Simulation summary

[LAK on r2SCAN geometries] a-InGaZnO₄ obtained at a quenching rate of 3 K ps⁻¹, H atom (of a hydroxyl; nearest O at 0.975 and 1.89 Å; its O has In at 2.18 Å (which has 5 O), In at 2.26 Å (4 O)) at interstitial H (charge -1; as a hydroxyl; nearest metals Ga at 2.4 Å, In at 2.5 Å, Zn at 2.6 Å, In at 2.6 Å and Ga at 3.5 Å) (remark: such values missed their lab check, which had only other elements; a learned potential made the glass; metals trap two of the electrons, and in HSE06 such forms are almost never as stable as charge +1; includes a lasting rearrangement of the glass): ²H C_Q = 0.260 MHz, η (EFG) = 0.09
[r2SCAN] amorphous Ga₂O₃ (a-Ga₂O₃), H atom (neighbours Ga at 1.57 Å (which has 4 O); nearest O at 2.47 and 2.57 Å) at interstitial H (charge -1; as H on metal; nearest metals Ga at 1.6 Å, Ga at 2.8 Å, Ga at 2.9 Å, Ga at 3.0 Å and Ga at 3.2 Å) (remark: such values missed their lab check, which had only other elements; a learned potential made the glass; usually not the lowest form at this charge): ²H C_Q = 0.070 MHz, η (EFG) = 0.09
[LAK on r2SCAN geometries] gallium zinc oxide (amorphous, 1 Ga per 5 Zn), H atom (neighbours Ga at 1.60 Å (which has 4 O), Zn at 1.77 Å (4 O); nearest O at 2.61 and 2.72 Å) at an O vacancy holding one H (charge -1; as H on metal; the missing O was bonded to 2 Ga and 1 Zn; nearest metals Ga at 1.7 Å, Zn at 1.8 Å, Ga at 2.5 Å, Zn at 3.1 Å and Zn at 3.3 Å) (remark: such values missed their lab check, which had only other elements; a learned potential made the glass; metals trap two of the electrons, and in HSE06 such forms are almost never as stable as charge +1): ²H C_Q = 0.099 MHz, η (EFG) = 0.04
[HSE06 on r2SCAN geometries] amorphous In-Ga-Zn oxide (In:Ga:Zn = 1:1:2), H atom (neighbours Ga at 1.72 Å (which has 4 O), In at 1.88 Å (5 O); nearest O at 2.46 and 2.47 Å) at interstitial H (charge -1; as H on metal; nearest metals Ga at 1.7 Å, In at 1.9 Å, Zn at 2.7 Å, In at 3.1 Å and Zn at 3.2 Å) (remark: such values missed their lab check, which had only other elements; a learned potential made the glass; usually not the lowest form at this charge): ²H C_Q = 0.080 MHz, η (EFG) = 0.14
[HSE06 on r2SCAN geometries] indium gallium oxide (amorphous, 1 In per 1 Ga), H atom (neighbours In at 1.91 Å (which has 5 O), In at 2.13 Å (5 O), In at 2.44 Å (5 O); nearest O at 2.61 and 2.68 Å) at an O vacancy holding one H (charge +1; as H on metal; the missing O was bonded to 4 In; nearest metals In at 2.2 Å, In at 2.3 Å, In at 2.4 Å, In at 2.5 Å and In at 3.7 Å) (remark: such values missed their lab check, which had only other elements; a learned potential made the glass): ²H C_Q = 0.045 MHz, η (EFG) = 0.37
[HSE06 on r2SCAN geometries] indium gallium oxide (amorphous, 3 In per 1 Ga), H atom (of a hydroxyl; nearest O at 0.995 and 1.68 Å; its O has In at 2.14 Å (which has 6 O), In at 2.25 Å (6 O), In at 2.27 Å (6 O)) at an O vacancy holding two H (charge +2; as one H on metal and a hydroxyl; the missing O was bonded to 1 In and 2 Ga; nearest metals In at 1.8 Å, Ga at 1.8 Å, Ga at 2.7 Å, Ga at 2.9 Å and Ga at 3.5 Å) (remark: such values missed their lab check, which had only other elements; a learned potential made the glass): ²H C_Q = 0.202 MHz, η (EFG) = 0.01
[HSE06 on r2SCAN geometries] amorphous In-Zn oxide (In:Zn = 5:1), H atom (neighbours In at 1.83 Å (which has 4 O), In at 2.31 Å (5 O); nearest O at 2.67 and 2.77 Å) at an O vacancy holding one H (charge +1; as H on metal; the missing O was bonded to 3 In and 1 Zn; nearest metals In at 2.0 Å, Zn at 2.5 Å, In at 2.6 Å, In at 2.8 Å and In at 3.0 Å) (remark: such values missed their lab check, which had only other elements; a learned potential made the glass): ²H C_Q = 0.040 MHz, η (EFG) = 0.50
[HSE06 on r2SCAN geometries] indium zinc oxide (amorphous, 1 In per 1 Zn), H atom (of a hydroxyl; nearest O at 1.010 and 1.57 Å; its O has Zn at 2.13 Å (which has 4 O), In at 2.19 Å (6 O), In at 2.20 Å (6 O)) at interstitial H (charge +1; as a hydroxyl; nearest metals Zn at 2.4 Å, Zn at 2.6 Å, In at 2.6 Å, In at 2.8 Å and In at 3.0 Å) (remark: such values missed their lab check, which had only other elements; a learned potential made the glass): ²H C_Q = 0.170 MHz, η (EFG) = 0.06
[r2SCAN] amorphous indium gallium zinc oxide with an atomic ratio of In:Ga:Zn = 5:1:3, H atom (of a hydroxyl; nearest O at 0.982 and 1.88 Å; its O has In at 2.20 Å (which has 6 O), In at 2.29 Å (5 O)) at interstitial H (charge -1; as a hydroxyl; nearest metals In at 2.5 Å, In at 2.6 Å, In at 2.6 Å, In at 2.7 Å and Zn at 3.4 Å) (remark: such values missed their lab check, which had only other elements; a learned potential made the glass; it may ionize in a larger cell; metals trap two of the electrons, and in HSE06 such forms are almost never as stable as charge +1; includes a lasting rearrangement of the glass): ²H C_Q = 0.242 MHz, η (EFG) = 0.08
[HSE06 on r2SCAN geometries] indium gallium oxide (amorphous, 2 In per 1 Ga), H atom (of a hydroxyl; nearest O at 0.989 and 1.87 Å; its O has In at 2.11 Å (which has 5 O), In at 2.25 Å (5 O), In at 2.31 Å (6 O)) at interstitial H (charge +1; as a hydroxyl; nearest metals In at 2.5 Å, In at 2.6 Å, Ga at 2.6 Å, In at 2.6 Å and In at 2.7 Å) (remark: such values missed their lab check, which had only other elements; a learned potential made the glass): ²H C_Q = 0.222 MHz, η (EFG) = 0.06
[r2SCAN] indium zinc oxide (amorphous, 2 In per 1 Zn), H atom (of a hydroxyl; nearest O at 0.974 and 2.18 Å; its O has In at 2.22 Å (which has 6 O), In at 2.24 Å (6 O), In at 2.65 Å (6 O)) at interstitial H (charge -1; as a hydroxyl; nearest metals Zn at 2.6 Å, In at 2.7 Å, In at 2.8 Å, Zn at 2.9 Å and In at 3.1 Å) (remark: such values missed their lab check, which had only other elements; a learned potential made the glass; it may ionize in a larger cell; metals trap two of the electrons, and in HSE06 such forms are almost never as stable as charge +1): ²H C_Q = 0.270 MHz, η (EFG) = 0.02
[LAK on r2SCAN geometries] amorphous indium gallium zinc oxide with an atomic ratio of In:Ga:Zn = 5:1:6, H atom (neighbours Zn at 1.67 Å (which has 3 O), In at 1.84 Å (5 O); nearest O at 2.46 and 2.65 Å) at an O vacancy holding one H (charge -1; as H on metal; the missing O was bonded to 1 In and 3 Zn; nearest metals Zn at 1.6 Å, Zn at 1.8 Å, In at 2.0 Å, Zn at 2.2 Å and Zn at 3.1 Å) (remark: such values missed their lab check, which had only other elements; a learned potential made the glass; it may ionize in a larger cell; metals trap two of the electrons, and in HSE06 such forms are almost never as stable as charge +1): ²H C_Q = 0.078 MHz, η (EFG) = 0.22
[r2SCAN] amorphous Ga-Zn oxide (Ga:Zn = 1:1), H atom (neighbours Ga at 1.58 Å (which has 3 O), Zn at 2.10 Å (4 O); nearest O at 2.49 and 2.69 Å) at an O vacancy holding one H (charge -1; as H on metal; the missing O was bonded to 2 Ga and 1 Zn; nearest metals Ga at 1.9 Å, Zn at 1.9 Å, Ga at 2.4 Å, Zn at 3.2 Å and Ga at 3.3 Å) (remark: such values missed their lab check, which had only other elements; a learned potential made the glass; metals trap two of the electrons, and in HSE06 such forms are almost never as stable as charge +1): ²H C_Q = 0.076 MHz, η (EFG) = 0.09
[LAK on r2SCAN geometries] amorphous indium gallium zinc oxide with an atomic ratio of In:Ga:Zn = 3:1:1, H atom (neighbours In at 1.79 Å (which has 5 O), Zn at 1.85 Å (4 O); nearest O at 2.42 and 2.48 Å) at interstitial H (charge -1; as H on metal; nearest metals In at 1.8 Å, Zn at 1.9 Å, Ga at 2.7 Å, In at 2.9 Å and In at 3.3 Å) (remark: such values missed their lab check, which had only other elements; a learned potential made the glass; usually not the lowest form at this charge): ²H C_Q = 0.044 MHz, η (EFG) = 0.70
[LAK on r2SCAN geometries] amorphous indium gallium zinc oxide with an atomic ratio of In:Ga:Zn = 4:2:3, H atom (of a hydroxyl; nearest O at 0.989 and 1.78 Å; its O has Zn at 1.98 Å (which has 4 O), Zn at 2.05 Å (4 O), Zn at 2.06 Å (4 O)) at interstitial H (charge +1; as a hydroxyl; nearest metals Zn at 2.3 Å, Zn at 2.4 Å, Zn at 2.8 Å, In at 2.9 Å and Zn at 2.9 Å) (remark: such values missed their lab check, which had only other elements; a learned potential made the glass): ²H C_Q = 0.220 MHz, η (EFG) = 0.05
[HSE06 on r2SCAN geometries] amorphous Ga-Zn oxide (Ga:Zn = 2:1), H atom (neighbours Ga at 1.79 Å (which has 4 O), Ga at 1.79 Å (4 O); nearest O at 2.49 and 2.50 Å) at an O vacancy holding one H (charge +1; as H on metal; the missing O was bonded to 3 Ga; nearest metals Ga at 1.8 Å, Ga at 2.0 Å, Ga at 2.3 Å, Zn at 3.2 Å and Ga at 3.3 Å) (remark: such values missed their lab check, which had only other elements; a learned potential made the glass): ²H C_Q = 0.057 MHz, η (EFG) = 0.29
[LAK on r2SCAN geometries] amorphous indium gallium zinc oxide with an atomic ratio of In:Ga:Zn = 1:3:6, H atom (of a hydroxyl; nearest O at 0.974 and 1.85 Å; its O has Zn at 1.96 Å (which has 4 O), Zn at 1.96 Å (5 O)) at interstitial H (charge -1; as a hydroxyl; nearest metals Zn at 2.4 Å, Zn at 2.4 Å, Zn at 2.6 Å, Zn at 2.7 Å and In at 2.7 Å) (remark: such values missed their lab check, which had only other elements; a learned potential made the glass; it may ionize in a larger cell; metals trap two of the electrons, and in HSE06 such forms are almost never as stable as charge +1): ²H C_Q = 0.261 MHz, η (EFG) = 0.05
[LAK on r2SCAN geometries] indium gallium oxide (amorphous, 1 In per 2 Ga), H atom (of a hydroxyl; nearest O at 0.973 and 2.33 Å; its O has Ga at 1.89 Å (which has 4 O), Ga at 2.00 Å (5 O)) at an O vacancy holding two H (charge +2; as one H on metal and a hydroxyl; the missing O was bonded to 4 Ga; nearest metals Ga at 1.8 Å, Ga at 2.0 Å, Ga at 2.2 Å, Ga at 2.2 Å and Ga at 3.3 Å) (remark: such values missed their lab check, which had only other elements; a learned potential made the glass): ²H C_Q = 0.274 MHz, η (EFG) = 0.12
[r2SCAN] gallium zinc oxide (amorphous, 5 Ga per 1 Zn), H atom (neighbours Ga at 1.69 Å (which has 3 O), Ga at 1.73 Å (4 O); nearest O at 2.50 and 2.56 Å) at an O vacancy holding two H (charge 0; as two H on metals; the missing O was bonded to 3 Ga; nearest metals Ga at 1.6 Å, Ga at 2.0 Å, Ga at 2.1 Å, Ga at 3.5 Å and Ga at 3.5 Å) (remark: such values missed their lab check, which had only other elements; a learned potential made the glass): ²H C_Q = 0.068 MHz, η (EFG) = 0.27
[LAK on r2SCAN geometries] amorphous In-Ga-Zn oxide (In:Ga:Zn = 2:1:2), H atom (neighbours Zn at 1.83 Å (which has 4 O), In at 1.88 Å (5 O); nearest O at 2.54 and 2.62 Å) at interstitial H (charge -1; as H on metal; nearest metals Zn at 1.8 Å, In at 1.9 Å, Zn at 2.4 Å, In at 3.3 Å and Zn at 3.4 Å) (remark: such values missed their lab check, which had only other elements; a learned potential made the glass; usually not the lowest form at this charge): ²H C_Q = 0.050 MHz, η (EFG) = 0.14
[r2SCAN] indium gallium oxide (amorphous, 1 In per 5 Ga), H atom (of a hydroxyl; nearest O at 0.979 and 1.86 Å; its O has Ga at 2.00 Å (which has 4 O), In at 2.05 Å (6 O)) at interstitial H (charge -1; as a hydroxyl; nearest metals Ga at 2.5 Å, In at 2.6 Å, Ga at 2.7 Å, Ga at 3.0 Å and Ga at 3.1 Å) (remark: such values missed their lab check, which had only other elements; a learned potential made the glass; metals trap two of the electrons, and in HSE06 such forms are almost never as stable as charge +1): ²H C_Q = 0.248 MHz, η (EFG) = 0.06
[HSE06 on r2SCAN geometries] amorphous In-Ga-Zn oxide (In:Ga:Zn = 1:1:4), H atom (of a hydroxyl; nearest O at 0.974 and 2.07 Å; its O has Zn at 2.01 Å (which has 4 O), Zn at 2.09 Å (5 O), In at 2.21 Å (6 O)) at interstitial H (charge +1; as a hydroxyl; nearest metals Zn at 2.3 Å, Zn at 2.5 Å, Zn at 2.5 Å, In at 2.6 Å and Ga at 2.7 Å) (remark: such values missed their lab check, which had only other elements; a learned potential made the glass): ²H C_Q = 0.273 MHz, η (EFG) = 0.02
[r2SCAN] amorphous indium gallium zinc oxide with an atomic ratio of In:Ga:Zn = 10:1:1, H atom (neighbours In at 1.90 Å (which has 5 O), In at 2.25 Å (4 O); nearest O at 2.71 and 2.80 Å) at an O vacancy holding one H (charge +1; as H on metal; the missing O was bonded to 3 In; nearest metals In at 2.1 Å, In at 2.3 Å, In at 2.4 Å, In at 2.9 Å and Zn at 3.2 Å) (remark: such values missed their lab check, which had only other elements; a learned potential made the glass): ²H C_Q = 0.033 MHz, η (EFG) = 0.62
[HSE06 on r2SCAN geometries] amorphous indium gallium zinc oxide with an atomic ratio of In:Ga:Zn = 1:3:2, H atom (of a hydroxyl; nearest O at 0.985 and 1.86 Å; its O has Zn at 1.96 Å (which has 4 O), In at 2.11 Å (6 O)) at an O vacancy holding two H (charge +2; as one H on metal and a hydroxyl; the missing O was bonded to 2 Ga and 1 Zn; nearest metals Ga at 1.7 Å, Zn at 1.9 Å, Ga at 2.5 Å, Ga at 3.1 Å and In at 3.5 Å) (remark: such values missed their lab check, which had only other elements; a learned potential made the glass): ²H C_Q = 0.235 MHz, η (EFG) = 0.06